crystal  system  functional  remark  Q_Bader of Ta (ground state) [e]  Q_Bader of Ta (final state, incl. core-hole charge) [e]
bare Ta(110)  surface Ta atom (bonded to H and 10 Ta, and to C and Al of the adsorbate; 0.1 Å above the adsorbate-free surface's top heavy atom) beside reacted AlMe2Cl (split into C2H5Al (on Ta), H (on Ta) and Cl (on Ta)), coverage 0.81 per nm²  r²SCAN on r²SCAN+rVV10 geometries  other products may be lower  0.34  -0.45
bare θ-TaN(0001), ending in Ta  surface Ta atom (bonded to H and 3 N, and to O and C of the adsorbate; level with the adsorbate-free surface's top heavy atom) beside reacted acetic acid (split into C2H3O (on Ta), O (on Ta) and H (on Ta)), coverage 1.12 per nm²  r²SCAN on r²SCAN+rVV10 geometries  the surface is metastable, as it has a lower form; other products may be lower  1.31  0.78